## the reaction Ru(C2H5)Cp(CO)2(g) → Ru(s) + 3/2 C2H4(g) + 2 C2H2(g) + 2 CO(g)
rev-vdW-DF2 results
remark: this method missed its lab check, putting depositions too far uphill
reaction energy from total electronic energies: 6.85 eV
reaction free energy ΔG(T = 200 °C, p_i = 1 bar for each gas): 3.07 eV
reaction free energy ΔG(T = 300 °C, p_i = 1 bar for each gas): 2.37 eV
reaction free energy ΔG(T = 400 °C, p_i = 1 bar for each gas): 1.67 eV

## an isolated pair of neutral S and Ir atoms, lowest electronic state found, relative to the separate atoms
scalar-relativistic MP2 results
remark: not checked against measurements
energy relative to the separated atoms at R = 0.45 Å: 2372.5 eV
energy relative to the separated atoms at R = 0.5 Å: 1708.1 eV
energy relative to the separated atoms at R = 0.6 Å: 944.1 eV
energy relative to the separated atoms at R = 0.7 Å: 557.6 eV
energy relative to the separated atoms at R = 0.8 Å: 338.3 eV
energy relative to the separated atoms at R = 0.9 Å: 205.4 eV

## clean Mo(110) surface, surface Mo atom (bonded to 10 Mo, and to C of the adsorbate; 0.2 Å above the adsorbate-free surface's top heavy atom) beside reacted thiophene (rearranged), at a coverage of 0.89/nm²
RPBE ΔSCF on r2SCAN+rVV10 geometries results
remark: its lab check passed, but had no case like this; other products may be lower
Mo 3d5/2 BE (vs. E_F, one-point calibration to experiment): 227.84 eV
Mo 3d5/2 relative binding energy (substrate line set to zero): -0.06 eV

## a-InGaZnO (In:Ga:Zn = 2:1:2), O atom (bonded to 3 In and 1 Zn; 3.48 Å from the defect) at interstitial H (charge +1; as a hydroxyl; nearest metals In at 2.6 Å, Zn at 2.7 Å, In at 2.7 Å, In at 2.7 Å and In at 2.8 Å)
LAK on r2SCAN geometries results
remark: such values missed their lab check; a learned potential made the glass
NQCC C_Q for ¹⁷O: -2.39 MHz

## H-saturated Si(110) (one H bonded to each top Si atom) after 0.8 HCl per nm² have been adsorbed, reaction HCl(g) → HCl(surface, split or whole), surface unit cell of 1.25 nm²
rev-vdW-DF2//r2SCAN+rVV10 results
remark: r2SCAN+rVV10 missed its lab check on metals; a rebuilt layer, which a real surface needn't reach
mean energy of reaction for building up this coverage from zero: -0.45 eV

## Pca21-phase ZrO2 doped with 6.25% Y and 3.12% Ti (cation-site basis) and containing 1.56% compensating O vacancies (O-site basis), stress-free, one Zr29Y2TiO63 SQS, monodomain, 1 = long axis, 3 = polarization direction with fluorite as the nonpolar reference
r2SCAN results
remark: not checked against measurements; uncertain, as one strain is very soft; functionals disagree widely
piezoelectric tensor component d33: -1.8 pm/V

## monoclinic HfO2 (P21/c) alloyed with Ti at 6.25% of the metal sites, ε_xx = ε_yy = +2% referred to the polar phase's (001) plane, this phase's own lowest-energy orientation, one SQS realization, Hf30Ti2O64
r2SCAN+rVV10 results
volumetric mass density: 9.846 g/cm3
effective infrared-active mode frequency: 339 cm⁻¹

## cubic Y2O3 (space group Ia-3), vacancy of Y, charge 0, spin 1/2, on the Y site with 6 O at a mean 2.28 Å, about C2 symmetry, nucleus: Y with 6 O at 2.16 to 2.57 Å, 2.57 Å from the atom with the most spin, mean of 2 alike
r2SCAN on HSE06 geometries results
remark: the isotropic part lacks core polarization
isotropic hyperfine constant a of yttrium-89: 1.67 MHz
⁸⁹Y uniaxial hyperfine constant (A∥ − a_iso)/2: -0.19 MHz

## GaN(10-10), with one NH2 on each top Ga and one H on each top N, reaction N-GaMe2* + NH3 → N-GaMe(NH2)* + CH4 (co-reactant's ligand exchange; following N-H* + GaMe3 → N-GaMe2* + CH4; the grafted Ga is bonded to one N and one NH2 of the surface), 0.99 nm² cell
transition-state theory on ωB97M-V//r2SCAN+rVV10 results
remark: r2SCAN+rVV10 missed its lab check on barriers
log10 of the rate constant in s⁻¹ from the adsorbed state at 300 °C: -5.0
log10 of the rate constant in s⁻¹ from the adsorbed state at 400 °C: -2.3

## InGaZnO4 in the amorphous state, O atom (bonded to 2 In and 2 Zn; 3.53 Å from the defect) at an O vacancy (charge 0; the missing O was bonded to 2 In, 1 Ga and 1 Zn; nearest metals In at 2.0 Å, In at 2.1 Å, Ga at 2.4 Å, Zn at 2.4 Å and In at 3.2 Å)
r2SCAN results
remark: not checked against measurements; a learned potential made the glass; with the core hole its sign may differ
initial-state contribution to the O 1s binding energy shift from the average over O atoms in the defect-free film: 0.44 eV
initial-state O 1s core-level shift (CLS) from the same atom's binding energy in the pristine structure: -0.16 eV

## gas-phase dissociative ionization e⁻ + BMe2I → BMe2⁺ + I + 2 e⁻
CCSD(T)//ωB97X-D3(BJ) results
remark: not checked against measurements
E_th (thermochemical, 0 K): 9.72 eV

## additional F atom in a-MoN, mean across simulation boxes, uncorrected for zero-point motion
r2SCAN results
remark: not checked against measurements; a most stable site has a host atom moved to another place, and a lower one may have been missed; a learned potential made the glass
solution energy E_s per dissolved atom at the energetically preferred site, from F2 gas: -3.35 eV

## amorphous HfO2 with 6.7 OH/nm², reaction Ru(C6H6)(chd) → Ru(C6H6)* + chd (Ru(C6H6)(chd) = (benzene)(1,3-cyclohexadiene)ruthenium), 1.19 nm² surface unit cell
HSE06-D3(BJ)//r2SCAN+rVV10 results
remark: r2SCAN+rVV10 missed its lab check on barriers; a higher saddle may lie on the way; a lower path may exist; a structure isn't fully relaxed; crowded by its periodic images; one patch of a glass that a learned potential made; the saddle covers only part of the step; the saddle may be that of another motion
activation barrier from the adsorbed state: 2.84 eV
E_TS − E(separated reactants): 1.32 eV

## w-AlN, Sn_{Al} center, -1 charge state, excluding phonon scattering by free carriers, isotropic average
PBEsol (partly with r2SCAN force constants) + T-matrix and Boltzmann transport results
remark: the same calculation in r2SCAN missed its lab check on dopants that give free carriers; the defect's scattering is probably a little low; rough, as it's largely extrapolated to long waves
lattice thermal conductivity at room temperature for a defect concentration of 1 × 10²¹ cm⁻³: 21.8 W/(m·K)

## amorphous Al2O3 on amorphous InGaZnO4, O atom (bonded to 1 Ga at 1.83 Å, 1 Zn at 2.04 Å and 1 In at 2.09 Å; 4.9 Å into the amorphous InGaZnO4 from the interface) in a stack
PBEsol ΔSCF on HSE06 geometries results
remark: atoms' shifts narrowly missed their lab check; one small model of the interface
O 1s CLS vs. mean BE inside a-InGaZnO4: -0.38 eV
initial-state contribution to the O 1s core-level shift relative to the mean line inside the amorphous InGaZnO4: -0.48 eV
total minus initial-state O 1s core-level shift (both relative to the mean line inside the amorphous InGaZnO4): 0.10 eV

## RP Sr5Ti4O13, (001) film at -1% biaxial strain, space group Ccce, the ideal Ruddlesden-Popper cell's axes a ≤ b, single domain at 0 K and fixed strain
LDA results
remark: the same calculation in r2SCAN+rVV10 missed its lab check
orientationally averaged static dielectric constant: 96.4
total (electronic + ionic) out-of-plane dielectric constant: 51.8
static dielectric constant along a: 119
static κ along the b axis: 119
c-axis static dielectric constant: 51.8

## RhCl(PF3)2 adsorbed on the Al/Rh termination of RhAl(110)
detailed balance with unit sticking on r2SCAN+rVV10//rev-vdW-DF2 results
remark: the same calculation in rev-vdW-DF2 missed its lab check on binding energies; some starts fell apart, so it may be short-lived
log10 of the desorption rate constant in s⁻¹ at 200 °C: -17.2
log10 of the desorption rate constant in s⁻¹ at 300 °C: -11.2
log10 of the desorption rate constant in s⁻¹ at 400 °C: -7.0

## OH⁻ + SiH2 fragmentation channel of gas-phase SiH2(OH)⁻
ωB97M-V//ωB97X-D3(BJ) results
remark: not checked against measurements
dissociation energy at 0 K: 3.66 eV

## HfO2 (polar orthorhombic Pca2₁) doped with Sc on 6.25% of the cation sublattice and charge-balanced by vacancies on 1.56% of O sites, one Hf30Sc2O63 quasi-random supercell as a single-domain (111) film, equibiaxial strain of +2%, Voigt axes set with 1 on the long axis and 3 on the polarization vector counted from the fluorite structure
LDA results
remark: not checked against measurements
piezoelectric modulus d33,f of a laterally clamped film along the surface normal: 0.59 pm/V

## process e⁻ + AlCl(AsH3) → AlCl⁻ + AsH3 (DEA, gas phase)
CCSD(T)//ωB97X-D3(BJ) results
remark: not checked against measurements
E_th (thermochemical, 0 K): -0.10 eV

## monoclinic (P21/c) Hf0.5Zr0.5O2 with Ga on 6.25% of the cation sites and compensating vacancies on 1.56% of the O sites, clamped to the polar phase's (001) plane at -1% biaxial strain, in its own lowest orientation, one quasi-random Hf15Zr15Ga2O63 cell
r2SCAN+rVV10 results
⟨Z*⟩ of Ga: 3.51 e
⟨Z*⟩ of Hf: 5.14 e
⟨Z*⟩ of Zr: 5.23 e
⟨Z*⟩ of O: -2.58 e

## NO/W(110), 1.14 nm² surface supercell
rev-vdW-DF2 results
remark: a forced packing, past saturation
work function for an areal density of 18.4 adsorbates per nm²: 6.64 eV
mean Bader partial charge summed over each adsorbate, at 18.4 adsorbates per square nanometer: -0.55 e

## an O vacancy near the interface of monoclinic HfO2(001) on amorphous SiO2, 6.0 Å into the amorphous SiO2 from interface 1, total charge 0, reaction: Si-Si + H2 → Si-H + H-Si
r2SCAN+rVV10 results
remark: one path at one site in one model; an end point may not be fully relaxed; the path dips below its start; the reactants have a lower arrangement; not checked against measurements
E_IS relative to neutral site + H2(g): 0.02 eV

## amorphous In-Ga-Zn oxide (In:Ga:Zn = 2:2:1), Ga atom (bonded to 4 O; 2.32 Å from the defect) at interstitial H (charge -1; as a hydroxyl; nearest metals Ga at 2.3 Å, In at 2.4 Å, In at 2.4 Å, Zn at 2.5 Å and Ga at 2.5 Å)
r2SCAN results
remark: such values missed their lab check; a learned potential made the glass; it may ionize in a larger cell; metals trap two of the electrons, and in HSE06 such forms are almost never as stable as charge +1
C_Q(⁷¹Ga): 17.1 MHz
EFG asymmetry parameter η: 0.47